Task: estimate the DFT-HSE06 result for the orthorhombic CoPd5(100) surface (No. 65) (slab thickness = 5.7 Å).
Answer: density of states within about 0.2 eV of the Fermi level 0.395 states/eV per atom, spin polarisation near the Fermi level -44.32 % and largest spin moment on one atom 2.605 μB

Q: What does HSE06+D3(BJ) give for 2H-VSe2 (P63/mmc)?
A: The largest spin moment on one atom is 1.355 μB.

Task: estimate the EV93 result for a neutral S vacancy (site 3 of 7) in trigonal Hf3ZrS7Se (No. 156) (supercell of 36 atoms) (remark: doubtful: the moment doesn't fit the electron count, so bands are partly filled on this k-mesh).
Answer: theoretical widest gap near the Fermi level 0.335 eV and theoretical gap between filled and empty levels 0.000 eV

Q: What does r²SCAN+rVV10 give for Pd incorporated on the Co sublattice in cubic ZrCoNiSn (No. 216) (1/8 substitution) (remark: doubtful: the cells may be in different spin or electronic states, so their differences needn't come from the stated change)?
A: The substitution energy is -2.98 eV.

Task: estimate the DFT-r2SCAN result for orthorhombic SrAg2Al2 (No. 67).
Answer: density of states within about 0.4 eV of the Fermi level 0.470 states/eV per atom

Q: What does optPBE-vdW give for Cd incorporated on the Ga sublattice in tetragonal TaCuGa2 (No. 123) (1/16 substitution)?
A: The density of states within about 0.4 eV of the Fermi level is 0.244 states/eV per atom.

Task: estimate the HSEsol result for monoclinic MoCrP4 (No. 8).
Answer: volume 13.0 Å³ per atom

Task: estimate the DFT-r2SCAN result for a neutral Al vacancy (site 6 of 6) in trigonal Al6PAs3Sb2 (No. 156) (supercell of 48 atoms).
Answer: mean outward shift of the defect site's first shell of neighbours -0.196 Å and largest shift of a host atom 0.238 Å

Q: What does r²SCAN+SOC give for the tetragonal PuIn(110) surface (No. 123) (slab thickness = 8.8 Å) (remark: doubtful: differences from other cells or methods may come from unequal k-meshes, smearings or other settings)?
A: The net moment is 2.82 μB per atom.

Q: What does DFT-HSE06 give for the (11-20) surface of Ni2AgIn2 (P3m1) (8.6 Å film) (remark: doubtful: it includes the strain energy of another functional's geometry)?
A: The surface energy is 1.04 J/m².

Q: What does HSE06+D3(BJ) give for V2Cl3Br3 (P-62m)?
A: The largest spin moment on one atom is 1.913 μB.

Q: What does DFT (LDA) give for a two-dimensional crystal of trigonal SnGeSe3 (No. 162) (1 layer thick)?
A: The work function is 5.39 eV.

Task: estimate the DFT-HSE06 result for the rhombohedral PdNiCu2(10-10) surface (No. 166) (slab thickness = 5.2 Å) (remark: doubtful: it includes the strain energy of another functional's geometry).
Answer: surface energy 1.51 J/m²

Task: estimate the DFT-r2SCAN result for the rhombohedral Ca4In3(10-10) surface (No. 148) (slab thickness = 8.3 Å).
Answer: density of states within about 0.2 eV of the Fermi level 0.606 states/eV per atom

Task: estimate the DFT-r2SCAN result for a film, in (110) orientation, of ScPtGaAl (approximately 12 Å thick, indexed in the ordered unit cell, with Ti on the outermost Sc sites).
Answer: density of states within about 0.2 eV of the Fermi level 0.562 states/eV per atom

Task: estimate the HSE12s+SOC result for the orthorhombic Ca2MgAsSb(100) surface (No. 36) (slab thickness = 4.4 Å).
Answer: theoretical band gap 0.86 eV

Q: What does DFT-r2SCAN give for a neutral Sc-on-Bi antisite defect in hexagonal Sc4SnBiN2 (No. 187) (supercell of 32 atoms)?
A: The density of states within about 0.4 eV of the Fermi level is 0.502 states/eV per atom.

Q: What does DFT-HSE06 give for a film, in (11-20) orientation, of MgCuAs (film thickness ~8 Å, plane indexed on the ordered lattice) (remark: doubtful: this k-mesh is coarse for a metal)?
A: The electron affinity is 3.96 eV.

Q: What does BEEF-vdW give for the orthorhombic Sr2IrO3(100) surface (No. 71) (slab thickness = 7.3 Å)?
A: The work function is 2.89 eV.

Task: estimate the DFT-r2SCAN result for YbRu2Si2 (I4/mmm) (remark: doubtful).
Answer: lattice constant a 4.163 Å and lattice constant c 9.538 Å

Q: What does SG4 give for Sb incorporated on the Te sublattice in cubic Cu3NiTe4 (No. 215) (1/16 substitution)?
A: The density of states within about 0.4 eV of the Fermi level is 0.665 states/eV per atom.

Task: estimate the DFT-PBEsol result for the monoclinic BaSrCrO4(010) surface (No. 11) (slab thickness = 5.8 Å).
Answer: ionization potential 2.82 eV

Q: What does DFT-HSE06 give for Ir incorporated on the Ti sublattice in LiNbO3-type magnesium titanate (No. 161) (dopant: Ir, 7.14%)?
A: The theoretical widest gap near the Fermi level is 1.799 eV, the theoretical gap between filled and empty levels is 1.799 eV, the net spin moment of the cell is 1 μB and the largest spin moment on one atom is 0.581 μB.
As measured, undoped MgTiO3 (geikielite, R-3) has a band gap of 3.7 eV.

Task: estimate the v2-sregTM result for the tetragonal CaMg4Au2(001) surface (No. 136) (slab thickness = 4.4 Å).
Answer: theoretical band gap 0.00 eV

Task: estimate the DFT-PBEsol result for Te incorporated on the Ni sublattice in perovskite LaNiO3 (No. 167) (dopant: Te, 25%) (remark: doubtful).
Answer: density of states within about 0.4 eV of the Fermi level 0.189 states/eV per atom, spin polarisation near the Fermi level -31.77 %, net spin moment of the cell 2 μB and largest spin moment on one atom 1.314 μB

Task: estimate the SCAN+rVV10 result for monoclinic MgAs3P (No. 7).
Answer: median energy of the optical transitions 4.048 eV

Task: estimate the DFT-HSE06 result for a neutral Co vacancy in tetragonal ScIrCoB2 (No. 119) (supercell of 25 atoms).
Answer: density of states within about 0.4 eV of the Fermi level 0.316 states/eV per atom

Task: estimate the PBEsol+DMFT result for the (110) surface of MnRhCoZn (F-43m) (4.1 Å film).
Answer: largest lasting moment of a d shell in the paramagnet 3.866 μB and largest instantaneous moment of a d shell 3.964 μB

Q: What does DFT-PBEsol give for a neutral Ti vacancy in tetragonal TiMnAl2 (No. 123) (32-atom supercell, referenced to the pure elements)?
A: The defect formation energy is 2.03 eV.

Q: What does DFT-r2SCAN give for the orthorhombic WRh5(010) surface (No. 38) (slab thickness = 5.4 Å)?
A: The surface energy is 2.90 J/m².

Task: estimate the DFT-r2SCAN result for Sb substituting for Rh in MgRhF6 (R-3) (1 in 4).
Answer: lattice constant a 5.010 Å, lattice constant c 13.63 Å, mean distance from the doped site to its 6 nearest neighbours 1.890 Å and change in volume per atom 1.094 %

Q: What does r²SCAN+rVV10 give for Au incorporated on the Rh sublattice in tetragonal Ru2RhAl3 (No. 123) (1/4 substitution)?
A: The density of states within about 0.4 eV of the Fermi level is 0.480 states/eV per atom.